methylated amorphous SiO2 (a model of SiOCH), with 2.8 Si-CH3 and 1.4 OH per nm², reaction O-H* + CoCp2 → O-Co(C5H5)* + CpH (CoCp2 = bis(cyclopentadienyl)cobalt) at a full inhibitor layer of bis(dimethylamino)dimethylsilane (bound by SiMe2(NMe2)2 + H* → SiC4H12N* + C2H7N; 0.7 per nm²), 1.45 nm² cell, gas at 10 Pa by transition-state theory on HSE06-D3(BJ)//r2SCAN+rVV10 (remark: not checked against measurements; from a constrained structure, not a true saddle; its electronic state is in doubt; one patch of a glass that a learned potential made; the slab may have a lower form; with estimated vibrations) → log10 of the net rate per site in s⁻¹ at 150 °C, for this reaction in the absence of competing ones -14.2, log10 of the net rate per site in s⁻¹ at 250 °C, for this reaction in the absence of competing ones -11.5, log10 of the net rate per site in s⁻¹ at 350 °C, for this reaction in the absence of competing ones -9.7
bare TiN(100), reaction thiophene → C4H3S* + H* (by C-H scission, with the H going to the surface's N), 1.16 nm² cell, gas at 10 Pa by transition-state theory on r2SCAN+rVV10 (remark: this method missed its lab check on sticking probabilities; its electronic state is in doubt; the product can fall back, so it assumes a further step that takes 1 s; with estimated vibrations) → log10 of the net rate per site in s⁻¹ at 150 °C, for this reaction in the absence of competing ones -15.6, log10 of the net rate per site in s⁻¹ at 250 °C, for this reaction in the absence of competing ones -14.2, log10 of the net rate per site in s⁻¹ at 350 °C, for this reaction in the absence of competing ones -14.0, log10 of the net rate per site in s⁻¹ at 450 °C, for this reaction in the absence of competing ones -13.9
amorphous Al2O3 with 7.2 OH per nm², reaction [C6H6N]* + WCl5 → Cl* + [C6H6N]WCl4 at a full inhibitor layer of aniline (bound by aniline + OH* → C6H6N* + H2O; 4.5 per nm²), less one molecule per cell,, 1.11 nm² cell, gas at 10 Pa by transition-state theory on optB88-vdW//r2SCAN+rVV10 (remark: not checked against measurements; one patch of a glass that a learned potential made; the slab has a lower form; with estimated vibrations) → log10 of the net rate per site in s⁻¹ at 250 °C, for this reaction in the absence of competing ones -0.4, log10 of the net rate per site in s⁻¹ at 400 °C, for this reaction in the absence of competing ones -0.8, log10 of the net rate per site in s⁻¹ at 550 °C, for this reaction in the absence of competing ones -1.0
non-crystalline Si₃N₄ with 4.3 surface NH₂ and 4.3 surface NH per square nanometer, reaction [C2H3O2]* + Hf(NO3)4 → NO3* + [C2H3O2]Hf(NO3)3 at a full inhibitor layer of acetic acid (bound by AcOH + NH2* → C2H3O2* + NH3; 4.3 per nm²), 1.16 nm² cell, gas at 10 Pa by transition-state theory on HSE06-D3(BJ)//r2SCAN+rVV10 (remark: not checked against measurements; from a constrained structure, not a true saddle; its edge-sharing tetrahedra may be unusually reactive; one patch of a glass that a learned potential made; the slab has a lower form; with estimated vibrations) → log10 of the net rate per site in s⁻¹ at 150 °C, for this reaction in the absence of competing ones -25.6, log10 of the net rate per site in s⁻¹ at 250 °C, for this reaction in the absence of competing ones -21.4, log10 of the net rate per site in s⁻¹ at 350 °C, for this reaction in the absence of competing ones -18.5
amorphous TiO2 with 4.1 OH per nm², reaction O-H* + MoO2Cl2 → O-MoO2Cl* + HCl at a full inhibitor layer of trimethoxy(propyl)silane (bound by Si(nPr)(OMe)3 + H* → SiC5H13O2* + CH4O; 2.0 per nm²), 1.46 nm² cell, gas at 10 Pa by transition-state theory on HSE06-D3(BJ)//r2SCAN+rVV10 (remark: not checked against measurements; from a constrained structure, not a true saddle; one patch of a glass that a learned potential made; the products lie above the transition state; with estimated vibrations) → log10 of the net rate per site in s⁻¹ at 250 °C, for this reaction in the absence of competing ones 4.2, log10 of the net rate per site in s⁻¹ at 400 °C, for this reaction in the absence of competing ones 4.2, log10 of the net rate per site in s⁻¹ at 550 °C, for this reaction in the absence of competing ones 4.0
W(110) (clean surface), reaction [C2H5O]* + MoCl5 → Cl* + [C2H5O]MoCl4* at a full inhibitor layer of ethanol (bound by EtOH → C2H5O* + ½ H2; 6.7 per nm²), less one molecule per cell,, 1.48 nm² cell, gas at 10 Pa by transition-state theory on r2SCAN+rVV10 (remark: not checked against measurements; each molecule is taken to wait as the bound ion; from a constrained structure, not a true saddle; the adsorbed precursor is ionized, so this holds only at about one per cell; the reference layer relaxed to a lower form; the separated products may be too high; the top may be a constrained point on the way into the layer; with estimated vibrations) → log10 of the net rate per site in s⁻¹ at 250 °C, for this reaction in the absence of competing ones 3.3, log10 of the net rate per site in s⁻¹ at 400 °C, for this reaction in the absence of competing ones 4.1, log10 of the net rate per site in s⁻¹ at 550 °C, for this reaction in the absence of competing ones 4.0
Ru(0001) (clean surface), reaction Ru(EtCp)2 → C14H17Ru* + H* (by C-H scission; Ru(EtCp)2 = bis(ethylcyclopentadienyl)ruthenium) at a full inhibitor layer of pyridine (bound by pyridine → pyridine*; 2.5 per nm²), 1.57 nm² cell, gas at 10 Pa by transition-state theory on r2SCAN+rVV10 (remark: not checked against measurements; assumes that the H is carried off; other bonds change too; the inhibitors move aside, over an unknown barrier; with estimated vibrations) → log10 of the net rate per site in s⁻¹ at 150 °C, for this reaction in the absence of competing ones 0.1, log10 of the net rate per site in s⁻¹ at 250 °C, for this reaction in the absence of competing ones -0.2, log10 of the net rate per site in s⁻¹ at 350 °C, for this reaction in the absence of competing ones -0.4
amorphous HfO2 with 6.7 OH per nm², reaction Hf(NMe2)4 → HfC8H24N4(H)* (in which the surface's O-H bond parts, with what it took from the surface in brackets; Hf(NMe2)4 = tetrakis(dimethylamido)hafnium) at a full inhibitor layer of (diethylamino)trimethylsilane (bound by SiMe3(NEt2) + H* → SiC3H9* + C4H11N; 2.5 per nm²), less one molecule per cell,, 1.19 nm² cell, gas at 10 Pa by transition-state theory on optB88-vdW//r2SCAN+rVV10 (remark: not checked against measurements; a product has no bond to the surface, and might desorb; one patch of a glass that a learned potential made; the product can fall back, so it assumes a further step that takes 1 s; with estimated vibrations) → log10 of the net rate per site in s⁻¹ at 150 °C, for this reaction in the absence of competing ones -9.8, log10 of the net rate per site in s⁻¹ at 250 °C, for this reaction in the absence of competing ones -11.8, log10 of the net rate per site in s⁻¹ at 350 °C, for this reaction in the absence of competing ones -13.2
Co(0001) (clean surface), reaction Mo(MeCp)(CO)2(NO) → Mo(MeCp)(CO)(NO)* + CO* (Mo(MeCp)(CO)2(NO) = dicarbonyl(methylcyclopentadienyl)(nitrosyl)molybdenum), 0.84 nm² cell, gas at 10 Pa by transition-state theory on rev-vdW-DF2//r2SCAN+rVV10 (remark: this method missed its lab check on sticking probabilities; a higher saddle may lie on the way; the product can fall back, so it assumes a further step that takes 1 s) → log10 of the net rate per site in s⁻¹ at 150 °C, for this reaction in the absence of competing ones 2.9, log10 of the net rate per site in s⁻¹ at 250 °C, for this reaction in the absence of competing ones 2.5, log10 of the net rate per site in s⁻¹ at 350 °C, for this reaction in the absence of competing ones 2.2, log10 of the net rate per site in s⁻¹ at 450 °C, for this reaction in the absence of competing ones 2.1
Cu(111) (clean surface), reaction Si(nPr)(OMe)3 → Si(nPr)(OMe)2* + OMe* (Si(nPr)(OMe)3 = trimethoxy(propyl)silane), 1.48 nm² cell, gas at 10 Pa by transition-state theory on optB88-vdW//r2SCAN+rVV10 (remark: r2SCAN+rVV10 missed its lab check on sticking probabilities; the product can fall back, so it assumes a further step that takes 1 s) → log10 of the net rate per site in s⁻¹ at 150 °C, for this reaction in the absence of competing ones -13.4, log10 of the net rate per site in s⁻¹ at 250 °C, for this reaction in the absence of competing ones -13.8, log10 of the net rate per site in s⁻¹ at 350 °C, for this reaction in the absence of competing ones -14.0, log10 of the net rate per site in s⁻¹ at 450 °C, for this reaction in the absence of competing ones -14.2
Mo(110) (clean surface), reaction MoOCl4 → MoOCl3* + Cl*, 1.12 nm² cell, gas at 10 Pa by transition-state theory on r2SCAN+rVV10 (remark: this method missed its lab check on sticking probabilities; a lower, reacted state exists; an upper limit; no saddle was found) → log10 of the net rate per site in s⁻¹ at 150 °C, for this reaction in the absence of competing ones 4.2, log10 of the net rate per site in s⁻¹ at 250 °C, for this reaction in the absence of competing ones 4.2, log10 of the net rate per site in s⁻¹ at 350 °C, for this reaction in the absence of competing ones 4.1, log10 of the net rate per site in s⁻¹ at 450 °C, for this reaction in the absence of competing ones 4.1
AlN(0001) fully covered by NH₂ and NH₃ in a 3:1 ratio, one per top Al site, reaction N-H* + SiMe3(NMe2) → N-SiMe3* + HNMe2 (SiMe3(NMe2) = (dimethylamino)trimethylsilane), 1.00 nm² cell, gas at 10 Pa by transition-state theory on HSE06-D3(BJ)//r2SCAN+rVV10 (remark: r2SCAN+rVV10 missed its lab check on sticking probabilities; a lower path may exist; the polar slab has an unscreened field) → log10 of the net rate per site in s⁻¹ at 150 °C, for this reaction in the absence of competing ones -30.0, log10 of the net rate per site in s⁻¹ at 250 °C, for this reaction in the absence of competing ones -24.9, log10 of the net rate per site in s⁻¹ at 350 °C, for this reaction in the absence of competing ones -21.4, log10 of the net rate per site in s⁻¹ at 450 °C, for this reaction in the absence of competing ones -18.9